Task: estimate the DFT (PBE) result for TiSe2 [P42/nmc] (at 2 GPa) (remark: doubtful).
Answer: average DOS within approximately ±0.2 eV of the Fermi level 0.249 states/eV per atom

Q: What does DFT (PBE) give for MoReSe₄ [#187]?
A: The average DOS within approximately ±0.2 eV of the Fermi level is 0.554 states/eV per atom.

Q: What does DFT (PBE) give for MnFe₂Pt [#25] (uniaxial strain ε = -1.5% along [010])?
A: The average DOS within approximately ±0.2 eV of the Fermi level is 0.844 states/eV per atom, the near-E_F spin polarization is -18.13 %, the largest local spin magnetic moment μ_spin is 3.357 Bohr magnetons, the total energy per atom referenced to zero strain is 0.450 meV per atom and the σ_uniaxial (tensile > 0) is -0.672 GPa.

Task: estimate the PBE+SOC result for ZrCd₃ [#139].
Answer: average DOS within approximately ±0.2 eV of the Fermi level 0.480 states/eV per atom

Task: estimate the r2SCAN+rVV10 result for RhCoAl2 [P4/mmm].
Answer: average DOS within approximately ±0.2 eV of the Fermi level 0.251 states/eV per atom, mean magnitude of the group velocity on the Fermi surface 4.991 10⁵ m/s, near-E_F spin polarization 48.43 % and largest local spin magnetic moment μ_spin 0.588 Bohr magnetons

Task: estimate the AM05 result for WAl [P-6m2].
Answer: average DOS within approximately ±0.2 eV of the Fermi level 0.599 states/eV per atom and mean magnitude of the group velocity on the Fermi surface 6.438 10⁵ m/s

Task: estimate the DFT (PBEsol) result for a two-dimensional crystal of WVSe₂Te₂ (uniaxial Δa/a_0 = +6% at fixed transverse dimensions, with a the shortest lattice vector).
Answer: average DOS within approximately ±0.2 eV of the Fermi level 0.549 states/eV per atom and σ_2D (uniaxial, tensile positive) 3.097 N/m

Q: What does DFT (PBEsol) give for D0a NbNi₃ (+2.4% (010) biaxial strain, out-of-plane dimension fixed)?
A: The average DOS within approximately ±0.2 eV of the Fermi level is 0.672 states/eV per atom, the total energy per atom referenced to zero strain is 20.64 meV per atom and the ⟨σ_∥⟩ (tension positive) is 11.69 GPa.

Q: What does PBE+D4 give for rock-salt BiSe (under 3 GPa)?
A: The average DOS within approximately ±0.2 eV of the Fermi level is 0.701 states/eV per atom and the mean magnitude of the group velocity on the Fermi surface is 10.30 10⁵ m/s.

Task: estimate the r2SCAN+rVV10 result for Li₂LaIn [#225] (lattice parameters set to Li₂LuIn values) (remark: doubtful).
Answer: average DOS within approximately ±0.2 eV of the Fermi level 0.209 states/eV per atom and mean magnitude of the group velocity on the Fermi surface 4.179 10⁵ m/s

Q: What does LAK give for NbZr2O6 [I4/mmm] (+1.2% biaxial strain in the (110) plane)?
A: The average DOS within approximately ±0.2 eV of the Fermi level is 0.547 states/eV per atom.

Q: What does r2SCAN meta-GGA give for MnNiCoPd [P4mm]?
A: The average DOS within approximately ±0.2 eV of the Fermi level is 0.735 states/eV per atom, the mean magnitude of the group velocity on the Fermi surface is 3.136 10⁵ m/s, the near-E_F spin polarization is -61.89 % and the largest local spin magnetic moment μ_spin is 3.790 Bohr magnetons.